Computed values

crystal & case & theory & remark & result \\
\hline
free-standing (001) slab of polar orthorhombic (Pca21) HfO2 with 6 cation layers & 26 Å² surface cell with NH occupying 2 of the O sites on each side, polar along [001], faces identified by polarization as cut & PBEsol on r2SCAN+rVV10 geometries & not checked against measurements; the film left that phase as it relaxed, and what it became depends on the search & excess energy normalised to surface area, averaged over both sides, taking the crystal and free NH3 and H2O at 0 K as zero 2.648 J m-2; energy with respect to the bulk monoclinic (P21/c) phase and isolated NH3 and H2O molecules at 0 K 781.7 meV per cation \\
free-standing (100) slab of nonpolar orthorhombic (Pbcn) ZrO2 with 6 cation layers & hkl for a 5.0 × 5.6 × 5.2 Å cell, adsorbate-free, in-plane cell optimized, areas quoted as cleaved & PBEsol on r2SCAN+rVV10 geometries & not checked against measurements; the Pbcn crystal isn't quite a minimum; the film left that phase as it relaxed, and what it became depends on the search & slab energy in excess of the bulk crystal divided by the total area of both surfaces 1.314 J m-2; energy above the bulk monoclinic (P21/c) polymorph 557.5 meV per cation; abs. face-to-face vacuum-level offset 0.27 eV \\
a free-standing (001) film of 6 cation layers cut from polar orthorhombic (Pca21) Hf0.5Zr0.5O2 & polar axis c, Hf and Zr in alternate planes, with 1 × (O replaced by 2 Cl) on each face per 26 Å² cell, faces named by its polarization as cut & LDA on r2SCAN+rVV10 geometries & not checked against measurements; the film left that phase as it relaxed, and what it became depends on the search & excess energy normalised to surface area, averaged over both sides, taking the crystal and free HCl and H2O at 0 K as zero 0.958 J m-2; energy with respect to the bulk monoclinic (P21/c) phase and isolated HCl and H2O molecules at 0 K 307.3 meV per cation; electron potential energy in vacuum outside the positive polar surface minus that outside the negative one -0.06 eV \\
freestanding (001)-oriented film of TiO2 in the α-PbO2 structure (Pbcn, 2 cation layers thick) & indices in the a, b, c = 4.5, 5.5, 4.9 Å setting, adsorbate-free & PBEsol on r2SCAN+rVV10 geometries & not checked against measurements; the film left that phase as it relaxed, and what it became depends on the search & slab energy in excess of the bulk crystal divided by the total area of both surfaces 1.028 J m-2; abs. face-to-face vacuum-level offset 0.00 eV \\
a free-standing (0001) film of 5 cation layers cut from wurtzite (P63mc) ZnO & bare, faces named by its polarization as cut & r2SCAN+rVV10 & not checked against measurements; the film left that phase as it relaxed, and what it became depends on the search & slab energy in excess of the bulk crystal divided by the total area of both surfaces 1.629 J m-2; energy referenced to the bulk hexagonal wurtzite (P63mc) crystal 367.6 meV per cation; electron potential energy in vacuum outside the positive polar surface minus that outside the negative one -0.02 eV \\